Calculated properties

According to DFT-HSE06, CuGe2Sn3O6 (P4mm) (remark: doubtful: a missing or small moment may come from starting with too little spin, or none) has a net moment of 0.00 μB/atom.
At the PBE+U level, NiCrSrO4 (Pmmn) shows a net moment of 0.57 μB/atom.
According to DFT-HSE06, Cr2TiS4 (C2/m) (-1% uniaxial strain along [001]) has a net moment of 0.86 μB/atom.
In the lab, FeSi (phase not stated) shows a saturation moment per atom of 0.1 μB (5 K, disordered alloy, per Fe atom, magnetisation measurements). According to DFT-PBEsol, iron monosilicide (Fm-3m) (remark: not the ground state) has a net moment of 0.57 μB/atom.